| compound | case | method | remark | result |
|---|---|---|---|---|
| bilayer of α-In2Se3-type In2S3 (fourfold side up) on α-In2Se3-type In2S3 (fourfold side down) in AbBcA BcAaB stacking | stacking notation starts at the bottom, capitals mark anions | r2SCAN+rVV10 | not checked against measurements | perpendicular distance between facing atomic planes of neighbouring layers 2.968 Å; interlayer shear mode frequency in the rigid-layer approximation 15.3 cm^-1; rigid-layer breathing mode frequency 24.7 cm^-1 |
| rhombohedrally stacked H-MoTe2 bilayer (AbA/BcB from bottom to top) | strain: -2% biaxial, stacking order: bottom → top, anions: uppercase | DFT (LDA) | not checked against measurements | perpendicular distance between facing atomic planes of neighbouring layers 3.391 Å; electrostatic potential step Δφ across the slab (vacuum above minus below) -55.2 mV; interlayer shear mode frequency in the rigid-layer approximation 17.2 cm^-1; rigid-layer breathing mode frequency 24.4 cm^-1; valence-band splitting Δv(K) between the two highest bands 67 meV; average electrostatic potential at the top-layer atoms relative to the bottom-layer atoms -49.9 mV |
| antiparallel bilayer of WS2 in AbA BaB stacking | stacking notation starts at the bottom, capitals mark anions | optB86b-vdW | not checked against measurements; sensitive to the choice of valence shells | perpendicular distance between facing atomic planes of neighbouring layers 3.076 Å |
| vdW heterobilayer (top layer PtSe2, bottom layer SnS2, 0° twist, AbC AbC stacking) | stacking order: bottom → top, anions: uppercase, in-plane lattices: strained to match | rev-vdW-DF2 | not checked against measurements; sensitive to the choice of valence shells | perpendicular distance between facing atomic planes of neighbouring layers 2.798 Å |
| 3R-stacked bilayer WSe2 (AbA BcB) | strain: +1% biaxial, stacking order: bottom → top, anions: uppercase | r2SCAN+rVV10 | not checked against measurements | perpendicular distance between facing atomic planes of neighbouring layers 3.269 Å; electrostatic potential step Δφ across the slab (vacuum above minus below) -50.5 mV; interlayer shear mode frequency in the rigid-layer approximation 14.0 cm^-1; rigid-layer breathing mode frequency 24.6 cm^-1; valence-band splitting Δv(K) between the two highest bands 57 meV; average electrostatic potential at the top-layer atoms relative to the bottom-layer atoms -49.4 mV |
| AbC/AcB structure of antiparallel (AP) bilayer SnSe2 | at 2 GPa vertical pressure, sites listed from the bottom up, capitals for anions | DFT (LDA) | not checked against measurements | perpendicular distance between facing atomic planes of neighbouring layers 2.496 Å; electrostatic potential step Δφ across the slab (vacuum above minus below) 53.1 mV; interlayer shear mode frequency in the rigid-layer approximation 27.6 cm^-1; rigid-layer breathing mode frequency 43.3 cm^-1; average electrostatic potential at the top-layer atoms relative to the bottom-layer atoms 61.0 mV |
| α-In2Se3 homobilayer in the AcBbA BcCaB configuration with both tetrahedrally coordinated sides at the interface | strain: +1% biaxial, stacking order: bottom → top, anions: uppercase | r2SCAN+rVV10 | not checked against measurements; a layer's own planes slip at some shifts, so it may keep its form only by symmetry | perpendicular distance between facing atomic planes of neighbouring layers 3.107 Å; electrostatic potential step Δφ across the slab (vacuum above minus below) 3.8 mV; interlayer shear mode frequency in the rigid-layer approximation 12.3 cm^-1; rigid-layer breathing mode frequency 21.3 cm^-1; average electrostatic potential at the top-layer atoms relative to the bottom-layer atoms 3.1 mV; electron transfer from the bottom layer to the top layer 0.29 ×10¹² cm⁻² |
| bilayer of α-In2Se3-type Ga2S3 (fourfold side down) in AbBcA CaAbC stacking | stacking notation starts at the bottom, capitals mark anions | r2SCAN+rVV10 | - | perpendicular distance between facing atomic planes of neighbouring layers 3.184 Å; interlayer shear mode frequency in the rigid-layer approximation 15.3 cm^-1; rigid-layer breathing mode frequency 29.3 cm^-1 |
| bilayer of H-WSTe (S-W-Te from the bottom) on MoSe2 in AbA BcB stacking | stacking order: bottom → top, anions: uppercase, in-plane lattices: strained to match | DFT (LDA) | not checked against measurements | perpendicular distance between facing atomic planes of neighbouring layers 2.896 Å; electrostatic potential step Δφ across the slab (vacuum above minus below) 1246.7 mV; interlayer shear mode frequency in the rigid-layer approximation 20.1 cm^-1; rigid-layer breathing mode frequency 29.8 cm^-1 |
| bilayer of WSSe (S-W-Se from the bottom) in AbA CbC stacking | stacking notation starts at the bottom, capitals mark anions | r2SCAN+rVV10 | - | perpendicular distance between facing atomic planes of neighbouring layers 3.291 Å; interlayer shear mode frequency in the rigid-layer approximation 11.0 cm^-1; rigid-layer breathing mode frequency 24.8 cm^-1 |
| a parallel bilayer of MoS2 in AbA BcB stacking | at -4% biaxial strain, sites lettered from the bottom, anions in capitals | optB86b-vdW | not checked against measurements; sensitive to the choice of valence shells | perpendicular distance between facing atomic planes of neighbouring layers 3.104 Å |
| a parallel bilayer of HfS2 on ZrS2 in AbC AbC stacking | sites lettered from the bottom, anions in capitals, strained to a common lattice | r2SCAN+rVV10 | not checked against measurements | perpendicular distance between facing atomic planes of neighbouring layers 3.010 Å; electrostatic potential step Δφ across the slab (vacuum above minus below) 25.4 mV; interlayer shear mode frequency in the rigid-layer approximation 18.5 cm^-1; rigid-layer breathing mode frequency 36.1 cm^-1; electron transfer from the bottom layer to the top layer -0.72 ×10¹² cm⁻² |
| 3R-stacked bilayer MoSe2 (AbA BcB) | strain: +4% biaxial, stacking order: bottom → top, anions: uppercase | rev-vdW-DF2 | not checked against measurements; sensitive to the choice of valence shells | perpendicular distance between facing atomic planes of neighbouring layers 3.075 Å |
| antiparallel bilayer of GaSe in AbbA BaaB stacking | stacking notation starts at the bottom, capitals mark anions | DFT (LDA) | not checked against measurements | perpendicular distance between facing atomic planes of neighbouring layers 3.143 Å; interlayer shear mode frequency in the rigid-layer approximation 13.1 cm^-1; rigid-layer breathing mode frequency 25.7 cm^-1 |
| AbC/AcB structure of antiparallel (AP) bilayer HfSe2 | strain: -2% biaxial, stacking order: bottom → top, anions: uppercase | optB86b-vdW | not checked against measurements; rough, as the gap is nearly or fully closed; sensitive to the choice of valence shells | perpendicular distance between facing atomic planes of neighbouring layers 3.111 Å |
| parallel-stacked bilayer ZrSe2 (AbC AbC) | stacking notation starts at the bottom, capitals mark anions | DFT (LDA) | not checked against measurements; rough, as the gap is nearly or fully closed | perpendicular distance between facing atomic planes of neighbouring layers 2.800 Å; interlayer shear mode frequency in the rigid-layer approximation 20.5 cm^-1; rigid-layer breathing mode frequency 39.1 cm^-1 |
| AbC/AcB structure of antiparallel (AP) bilayer PtSe2 | strain: -4% biaxial, stacking order: bottom → top, anions: uppercase | rev-vdW-DF2 | not checked against measurements; sensitive to the choice of valence shells | perpendicular distance between facing atomic planes of neighbouring layers 2.966 Å |
| ZrSe2 (top)/GaSe (bottom) bilayer with antiparallel orientation and AbbA BaC stacking | stacking order: bottom → top, anions: uppercase, in-plane lattices: strained to match | DFT (LDA) | not checked against measurements | perpendicular distance between facing atomic planes of neighbouring layers 3.070 Å; electrostatic potential step Δφ across the slab (vacuum above minus below) -60.4 mV; interlayer shear mode frequency in the rigid-layer approximation 10.6 cm^-1; rigid-layer breathing mode frequency 29.6 cm^-1 |
| bilayer of α-In2Se3-type Ga2Se3 (fourfold side down) in AbBcA BcCaB stacking | stacking notation starts at the bottom, capitals mark anions | optB86b-vdW | not checked against measurements; rough, as the gap is nearly or fully closed; sensitive to the choice of valence shells | perpendicular distance between facing atomic planes of neighbouring layers 3.113 Å |
| bilayer of MoSSe (S-Mo-Se from the bottom) on MoSSe (Se-Mo-S from the bottom) in AbA BaB stacking | stacking notation starts at the bottom, capitals mark anions | optB86b-vdW | not checked against measurements; sensitive to the choice of valence shells | perpendicular distance between facing atomic planes of neighbouring layers 3.039 Å |
| a parallel bilayer of PtSe2 on ZrS2 in AbC AbC stacking | sites lettered from the bottom, anions in capitals, strained to a common lattice | optB86b-vdW | not checked against measurements; sensitive to the choice of valence shells | perpendicular distance between facing atomic planes of neighbouring layers 2.886 Å |
| WSe2 (bottom)/H-WSTe (top) bilayer with AbA BaB stacking and Te-W-S planes in ascending order | stacking order: bottom → top, anions: uppercase, in-plane lattices: strained to match | rev-vdW-DF2 | not checked against measurements; sensitive to the choice of valence shells | perpendicular distance between facing atomic planes of neighbouring layers 3.317 Å |
| AbC/AcB structure of antiparallel (AP) bilayer HfS2 | strain: -2% biaxial, stacking order: bottom → top, anions: uppercase | r2SCAN+rVV10 | not checked against measurements | perpendicular distance between facing atomic planes of neighbouring layers 3.092 Å; electrostatic potential step Δφ across the slab (vacuum above minus below) 48.6 mV; interlayer shear mode frequency in the rigid-layer approximation 13.3 cm^-1; rigid-layer breathing mode frequency 30.7 cm^-1; average electrostatic potential at the top-layer atoms relative to the bottom-layer atoms 39.9 mV; electron transfer from the bottom layer to the top layer -1.14 ×10¹² cm⁻² |
| WSSe-on-MoSe2 heterobilayer in AbA BaB registry (Se-W-S with Se at the interface) | stacking order: bottom → top, anions: uppercase, in-plane lattices: strained to match | r2SCAN+rVV10 | not checked against measurements | perpendicular distance between facing atomic planes of neighbouring layers 3.282 Å; electrostatic potential step Δφ across the slab (vacuum above minus below) -671.5 mV; interlayer shear mode frequency in the rigid-layer approximation 16.6 cm^-1; rigid-layer breathing mode frequency 28.4 cm^-1; electron transfer from the bottom layer to the top layer -1.01 ×10¹² cm⁻² |
| monolayer MoSSe (S-Mo-Se from bottom to top) on monolayer MoSe2 with AbA BcB stacking | stacking order: bottom → top, anions: uppercase, in-plane lattices: strained to match | rev-vdW-DF2 | not checked against measurements; sensitive to the choice of valence shells | perpendicular distance between facing atomic planes of neighbouring layers 3.037 Å |
| antiparallel bilayer of GaSe-type AlTe on InSe in AbbA BaaB stacking | stacking order: bottom → top, anions: uppercase, in-plane lattices: strained to match | rev-vdW-DF2 | not checked against measurements; sensitive to the choice of valence shells | perpendicular distance between facing atomic planes of neighbouring layers 3.281 Å |
| parallel bilayer of boron phosphide on WS2 in AbA Bc stacking | stacking order: bottom → top, anions: uppercase, in-plane lattices: strained to match | rev-vdW-DF2 | not checked against measurements; sensitive to the choice of valence shells | perpendicular distance between facing atomic planes of neighbouring layers 3.285 Å |
| a bilayer of WSSe (Se-W-S from the bottom) on MoSSe (Se-Mo-S from the bottom) in AbA BaB stacking | sites lettered from the bottom, anions in capitals, strained to a common lattice | r2SCAN+rVV10 | not checked against measurements | perpendicular distance between facing atomic planes of neighbouring layers 3.188 Å; electrostatic potential step Δφ across the slab (vacuum above minus below) -1346.0 mV; interlayer shear mode frequency in the rigid-layer approximation 17.4 cm^-1; rigid-layer breathing mode frequency 30.8 cm^-1; electron transfer from the bottom layer to the top layer -3.37 ×10¹² cm⁻² |
| a bilayer of GaSe-type Ga2SSe (Se-Ga-Ga-S from the bottom) on H-MoTe2 in AbA BccB stacking | sites lettered from the bottom, anions in capitals, strained to a common lattice | optB86b-vdW | not checked against measurements; sensitive to the choice of valence shells | perpendicular distance between facing atomic planes of neighbouring layers 3.329 Å |
| bilayer of H-MoSTe (S-Mo-Te from the bottom) on MoSe2 in AbA BcB stacking | stacking order: bottom → top, anions: uppercase, in-plane lattices: strained to match | optB86b-vdW | not checked against measurements; sensitive to the choice of valence shells | perpendicular distance between facing atomic planes of neighbouring layers 3.010 Å |
| R-type BN homobilayer with Ab Bc stacking | at 1 GPa vertical pressure, sites listed from the bottom up, capitals for anions | r2SCAN+rVV10 | not checked against measurements | perpendicular distance between facing atomic planes of neighbouring layers 3.209 Å; electrostatic potential step Δφ across the slab (vacuum above minus below) 142.0 mV; interlayer shear mode frequency in the rigid-layer approximation 41.0 cm^-1; rigid-layer breathing mode frequency 102.2 cm^-1; average electrostatic potential at the top-layer atoms relative to the bottom-layer atoms 138.6 mV; electron transfer from the bottom layer to the top layer -3.81 ×10¹² cm⁻² |
| antiparallel bilayer of H-WTe2 on H-MoTe2 in AbA BaB stacking | stacking order: bottom → top, anions: uppercase, in-plane lattices: strained to match | DFT (LDA) | not checked against measurements | perpendicular distance between facing atomic planes of neighbouring layers 3.283 Å; electrostatic potential step Δφ across the slab (vacuum above minus below) 48.2 mV; interlayer shear mode frequency in the rigid-layer approximation 19.8 cm^-1; rigid-layer breathing mode frequency 26.9 cm^-1 |